a-HfO2 (6.7 OH/nm²), HfI4 adsorbed on a full inhibitor layer of aniline (bound by aniline + OH* → C6H6N* + H2O; 4.2 per nm²), at a gas pressure of 10 Pa, in a 1.19 nm² simulation cell by transition-state theory on rev-vdW-DF2//r2SCAN+rVV10 (remark: not checked against measurements; one patch of a glass that a learned potential made; with estimated vibrations) -> log10 of the equilibrium fractional coverage by the intact molecule at 250 °C, ignoring reactions -10.2
bare Ru(0001) slab, HfI4 adsorbed on a full inhibitor layer of pyridine (bound by pyridine → pyridine*; 2.5 per nm²), less one molecule per cell,, at a gas pressure of 10 Pa, in a 1.57 nm² simulation cell by transition-state theory on optB88-vdW//r2SCAN+rVV10 (remark: not checked against measurements; the inhibitors move aside, over an unknown barrier; with estimated vibrations) -> log10 of the equilibrium fractional coverage by the intact molecule at 250 °C, ignoring reactions 0.0
non-crystalline Si3N4 with 4.3 surface NH2 and 4.3 surface NH per square nanometer, TaCl5 adsorbed, at a gas pressure of 10 Pa, in a 1.16 nm² simulation cell by transition-state theory on HSE06-D3(BJ)//r2SCAN+rVV10 (remark: not checked against measurements; includes a surface proton's move; one patch of a glass that a learned potential made; the slab has a lower form) -> log10 of the equilibrium fractional coverage by the intact molecule at 250 °C, ignoring reactions 0.0
amorphous Al2O3 with 7.2 OH per nm², MoCl5 adsorbed on a full inhibitor layer of butyl(dimethylamino)dimethylsilane (bound by SiMe2(nBu)(NMe2) + H* → SiC6H15* + C2H7N; 2.7 per nm²), less one molecule per cell,, 1.11 nm² cell, gas at 10 Pa by transition-state theory on r2SCAN+rVV10 (remark: not checked against measurements; one patch of a glass that a learned potential made; the reference layer relaxed to a lower form; the slab has a lower form; with estimated vibrations) -> log10 of the equilibrium fractional coverage by the intact molecule at 400 °C, ignoring reactions -5.3
a-SiO2 (4.1 OH/nm²), HfCl4 adsorbed on a full inhibitor layer of CF3COOH (bound by CF3COOH + OH* → C2O2F3* + H2O; 3.4 per nm²), at a gas pressure of 10 Pa, in a 1.45 nm² simulation cell by transition-state theory on rev-vdW-DF2//r2SCAN+rVV10 (remark: not checked against measurements; one patch of a glass that a learned potential made; the slab has a lower form; with estimated vibrations) -> log10 of the equilibrium fractional coverage by the intact molecule at 250 °C, ignoring reactions -9.0
bare TiN(100) slab, bis(cyclopentadienyl)ruthenium adsorbed on a full inhibitor layer of aniline (bound by aniline → C6H6N* + ½ H2; 4.5 per nm²), less one molecule per cell,, at a gas pressure of 10 Pa, in a 1.78 nm² simulation cell by transition-state theory on r2SCAN+rVV10 (remark: not checked against measurements; with estimated vibrations) -> log10 of the equilibrium fractional coverage by the intact molecule at 250 °C, ignoring reactions -0.4
bare Mo(110) slab, MoCl5 adsorbed on a full inhibitor layer of benzenethiol (bound by PhSH → C6H5* + S* + ½ H2; 2.0 per nm²), at a gas pressure of 10 Pa, in a 1.54 nm² simulation cell by transition-state theory on optB88-vdW//r2SCAN+rVV10 (remark: not checked against measurements; with estimated vibrations) -> log10 of the equilibrium fractional coverage by the intact molecule at 400 °C, ignoring reactions 0.0
bare W(110) slab, H2 adsorbed on a full inhibitor layer of bis(dimethylamino)dimethylsilane (bound by SiMe2(NMe2)2 → SiC4H12N* + C2H6N*; 1.3 per nm²), at a gas pressure of 10 Pa, in a 1.48 nm² simulation cell by transition-state theory on rev-vdW-DF2//r2SCAN+rVV10 (remark: r2SCAN+rVV10 missed its lab check on layers' densities and losses) -> log10 of the equilibrium fractional coverage by the intact molecule at 250 °C, ignoring reactions -6.8